Computed values

Al/Ce co-doped o-HfO₂ (nonpolar Pbcn, 6.25 cation% Al, 3.12 cation% Ce, 1.56% of O sites vacant for charge compensation), stress-free, one quasi-random Hf29Al2CeO63 cell
functional: r²SCAN+rVV10
effective coordination number of aluminum: 5.3
mean interatomic distance from Al to its bonded neighbors: 1.915 Å
effective coordination number of hafnium: 5.8
mean interatomic distance from Hf to its bonded neighbors: 2.079 Å
effective coordination number of cerium: 5.8
mean interatomic distance from Ce to its bonded neighbors: 2.229 Å

Si(100)-(2×1):H with H–Si–Si–H dimers, Si atom (in Cl5Si2; bonded to 2 Cl and Si, and to Si of the surface) of the adsorbed product of the step Si-H* + Si2Cl6 → Si-Si(SiCl3)Cl2* + HCl (SiCl3 = trichlorosilyl), coverage 0.85 per nm²
functional: PBEsol ΔSCF on r²SCAN+rVV10 geometries
remark: its lab check passed, but had no case like this; the product may have lower forms
Si 2p3/2 core-level binding energy (CLBE, from the surface's pre-adsorption vacuum level, aligned to one measured peak): 106.21 eV
Si 2p3/2 core-level shift with respect to the substrate line: 2.22 eV

amorphous Al2O3 with 7.2 OH per nm², reaction [C5H7O2]* + Ru(tmm)(CO)3 → [C5H7O2]Ru(tmm)(CO)2* + CO (Ru(tmm)(CO)3 = tricarbonyl(trimethylenemethane)ruthenium) at a full inhibitor layer of acetylacetone (enol) (bound by Hacac + OH* → C5H7O2* + H2O; 3.6 per nm²), less one molecule per cell,, 1.11 nm² cell
functional: r²SCAN+rVV10
remark: an unconfirmed saddle; one patch of a glass that a learned potential made; the slab has a lower form
transition-state Bader charge of the reacting O atom: -1.20 e
transition-state Bader charge of the reacting Ru atom: 0.90 e
transition-state Bader charge of the reacting C atom: 1.17 e

H⁺ elimination from SnH(NH₂)₂⁺ in vacuum to yield Sn(NH₂)₂
functional: ωB97M-V//ωB97X-D3(BJ)
remark: not checked against measurements
ΔE_diss(0 K): 7.89 eV

AlH/Rh(111) adsorption system
functional: r²SCAN+rVV10//rev-vdW-DF2
remark: the same calculation in rev-vdW-DF2 missed its lab check; the slab's lower magnetic state isn't used
formation energy relative to Al(s) and H₂(g): -1.49 eV

Pt [Fm-3m], free-standing 1.18 nm thick (100) film, 6 atomic layers, 300 K, current along [001]
functional: RPBE on rescaled PBEsol geometries
remark: not checked against measurements
ballistic-limit G/W: 22.9 G₀/nm
ballistic conductance per unit cross-sectional area: 1.48 ×10¹⁵ S/m²
ballistic conductance per unit area relative to bulk: 0.720
ratio of electrical conductivity to that of the bulk for a common constant relaxation time: 0.517

gaseous C3F8, name: octafluoropropane
functional: B2GP-PLYP-D3(BJ)//ωB97X-D3(BJ)
vertical ionisation energy (VIE): 13.52 eV
first adiabatic ionization energy: 12.30 eV

amorphous InGaZnO4 of low density (5.53 g/cm³), Ga atom (bonded to 4 O; 3.05 Å from the defect) at an O vacancy holding one H (charge +1; as H on metal; the missing O was bonded to 1 Ga and 2 Zn; nearest metals Ga at 1.7 Å, Zn at 2.0 Å, Ga at 3.0 Å, Zn at 3.1 Å and Ga at 3.7 Å)
functional: HSE06 on r²SCAN geometries
remark: such values missed their lab check; a learned potential made the glass
C_Q(⁷¹Ga): 12.4 MHz

α-cristobalite SiO₂(101) slab with 4.9 single Si–OH groups per square nanometer of surface, reaction O-SiHCl2* + H → O-SiHCl* + HCl (ligand's removal by a hydrogen atom; following O-H* + SiHCl3 → O-SiHCl2* + HCl; the grafted Si is bonded to one O of the surface), 1.63 nm² cell
functional: transition-state theory on HSE06-D3(BJ)//r²SCAN+rVV10
remark: not checked against measurements
log10(r/s⁻¹) per free site from the gas at 1 Torr and 100 °C: -4.3
log10(r/s⁻¹) per free site from the gas at 1 Torr and 200 °C: -2.2
log10(r/s⁻¹) per free site from the gas at 1 Torr and 300 °C: -0.9
log10(r/s⁻¹) per free site from the gas at 1 Torr and 400 °C: 0.1

the aqueous cleavage of the Si-N bond of SiF3-N(SiH3)2 (a cluster model of silicon nitride) by F⁻, 3 further explicit waters, etchant at 1 mol/L, associative path
functional: r²SCAN-D4/SMD//B3LYP-D4
remark: this method missed its lab check; ωB97M-V's Si-N barriers are far below those from measured etch rates
ΔG‡ at 25 °C (maximum rise in G from the reactants or any prior minimum): 42.3 kJ/mol
log10(k_Eyring/s⁻¹) per bond at 25 °C with 1 mol/L etchant: 5.4

AlB2-type ScB₂, r2SCAN structure
functional: LAK
G/A (ballistic) across (0001): 0.641 ×10¹⁵ S/m²
G/A (ballistic) across (101̄0): 0.717 ×10¹⁵ S/m²
G/A (ballistic) across (112̄0): 0.713 ×10¹⁵ S/m²
G/A (ballistic) across (101̄1): 0.697 ×10¹⁵ S/m²

TiN [Fm-3m], under a constant hydrostatic pressure of 4 GPa, in shear on (110) along [1-10], other stresses relaxed, stress and strain counted from the hydrostatic state
functional: r2SCAN
remark: past the first instability in r2SCAN
Cauchy shear stress τ under 14% shear deformation: 29.9 GPa
Cauchy shear stress τ under 17.5% shear deformation: 32.6 GPa
Cauchy shear stress τ under 21% shear deformation: 33.4 GPa
Cauchy shear stress τ under 24.5% shear deformation: 32.8 GPa
Cauchy shear stress τ under 28% shear deformation: 31.4 GPa

Ta-doped In₂O₃ (Ia-3, 6.25% of In sites substituted, 1.9×10²¹ cm⁻³), periodic array of neutral dopants, site beside 6 O, at the undoped r2SCAN lattice, site symmetry 2, no spin-orbit coupling
functional: HSE06 on r²SCAN geometries
remark: not checked against measurements; another form is close in energy, and other methods may prefer it
ΔEV on doping (host-core aligned): -0.190 eV
VBM spectral weight: 84 %
fraction of the valence band edge state on tantalum: 0.2 %
shift of the conduction band minimum on doping, referenced to the host atomic cores: -0.294 eV
Bloch spectral weight of the CB edge: 98 %
fraction of the conduction band edge state on tantalum: 1.4 %

attack of aqueous F⁻, accompanied by NH₄⁺, on SiGe (modeled by the SiH₂(GeH₃)-GeH₃ cluster) with rupture of the Si–Ge bond, 3 further explicit waters, etchant at 1 mol/L, its parts already together, direct path with no adduct
functional: ωB97M-V/SMD//B3LYP-D4
remark: this method missed its lab check; rough, as its top isn't a saddle; a lower path may exist; ωB97M-V's barriers for Ge and SiGe are far above those from measured etch rates
gas-phase electronic energy component of the Gibbs free energy of activation at 25 °C: 173.2 kJ/mol
solvation part of ΔG_act (continuum model, T = 25 °C): -124.2 kJ/mol
zero-point correction to the Gibbs free energy barrier at 25 °C: -1.9 kJ/mol
thermal enthalpy component of the free energy barrier at 25 °C: 6.7 kJ/mol
activation entropy term −TΔS‡ at 25 °C: 36.6 kJ/mol

amorphous indium gallium zinc oxide with an atomic ratio of In:Ga:Zn = 3:1:2, O atom (of a hydroxyl; neighbours In at 2.14 Å (which has 6 O), In at 2.19 Å (6 O); H at 0.979 Å; 0.98 Å from the defect) at interstitial H (charge -1; as a hydroxyl; nearest metals Zn at 2.2 Å, In at 2.4 Å, In at 2.6 Å, In at 2.7 Å and Ga at 3.0 Å)
functional: HSE06 on r²SCAN geometries
remark: such values missed their lab check; a learned potential made the glass; metals trap two of the electrons, and in HSE06 such forms are almost never as stable as charge +1; the sign means little, as η is near 1
¹⁷O quadrupolar coupling constant C_Q: -5.68 MHz
asymmetry parameter η of the electric field gradient tensor: 0.90

rupture by the aqueous HF₂⁻ anion of the silicon-silicon bond in the Si(OSiH₃)₃-SiH₃ cluster used to model silicon covered by its native oxide, 3 further explicit waters, etchant at 1 mol/L, associative path
functional: ωB97M-V/C-PCM//B3LYP-D4
remark: this method missed its lab check; B3LYP-D4 and ωB97M-V disagree, so the saddle may be misplaced
ΔG‡ at 25 °C (maximum rise in G from the reactants or any prior minimum): 82.1 kJ/mol
log10(k_Eyring/s⁻¹) per bond at 25 °C with 1 mol/L etchant: -1.6

the gas-phase reaction C6H5NH2 + Si(NH2)4 → NH3 + Si(NH2)3(NHC6H5), second reactant: a molecular model of an amino group; surface modeled: silicon nitride
functional: r²SCAN-D4//ωB97X-D3(BJ)
remark: not checked against measurements
ΔH_rxn at 298 K: -3.6 kJ/mol

reaction Al(CH₃)₂Cl₂* + Cu* → Al(CH₃)Cl₂* + Cu(CH₃)* on Al-terminated θ-CuAl₂(001)
functional: RPBE//rev-vdW-DF2
remark: this method puts whole depositions too far uphill; the surface itself rearranges
reaction energy for separately adsorbed reactants and products: -0.34 eV

gaseous ScFCl2, name: dichlorofluoroscandium
functional: ωB97M-V//ωB97X-D3(BJ)
energy change of the cation on relaxation from the neutral geometry: -0.94 eV
energy of the optimised anion relative to the vertically formed anion: -0.25 eV

WCl₆* + SiI₃* → WCl₅* + SiClI₃* on tetragonal WSi₂(112) (Si termination)
functional: r²SCAN+rVV10//rev-vdW-DF2
remark: this method puts whole depositions too far uphill; an adsorbate has partly split
reaction energy for separately adsorbed reactants and products: -0.13 eV

3C-SiC, Sr substituting for C (Sr_C), with the pure elements as reservoirs
functional: r²SCAN with HSE06 band edges
remark: not converged with the cell's size; not checked against measurements
midgap formation energy: 10.27 eV
most stable charge state with the Fermi level at midgap: 2 e

(010) orthorhombic ZrSi₂ surface [Cmcm], outer planes as cut: Zr/Si/Si/Zr at depths of 0.0/0.8/2.3/3.1 Å, axes: 3.7 × 14.8 × 3.7 Å
functional: optB88-vdW//rev-vdW-DF2
remark: not checked against measurements
work function φ: 3.66 eV
lab value: ZrSi2 (Cmcm): work function 3.95 eV

amorphous In-Ga-Zn oxide (In:Ga:Zn = 1:3:2), In atom (neighbours O at 2.01, 2.12, 2.17 and 2.59 Å; H at 1.69 Å; nearest metal Ga at 3.07 Å; 1.7 Å from the defect) at an O vacancy holding two H (charge 0; as two H on metals; the missing O was bonded to 2 In and 1 Ga; nearest metals In at 1.8 Å, Ga at 1.8 Å, In at 2.3 Å, Ga at 3.1 Å and Ga at 3.2 Å)
functional: r²SCAN ΔSCF
remark: not checked against measurements; a learned potential made the glass
EB(In 3d) − ⟨EB(In 3d, defect-free film)⟩: 0.22 eV

Si₃₂C₁₆O₄₈H₃₂ model of organosilicate glass (SiCOH) in which one bridge in four is CH₂, one HCl molecule, at one cell's bottleneck, in a ring of 10 Si, 3 C and 7 O atoms, centred 1.3 Å from the nearest atom of the undisturbed glass, closest contact H to O 1.71 Å
functional: r²SCAN+rVV10
remark: the glass is a bond-switching model; the top is approximate, as no saddle converged
distance covered in the barrier-crossing hop: 4.9 Å
max. net displacement of a matrix atom in the diffusion jump: 0.8 Å
single-jump Ea from the less stable side (coarser settings): 1.03 eV
migration energy Em for that individual jump from its deeper side, computed with coarser settings: 1.15 eV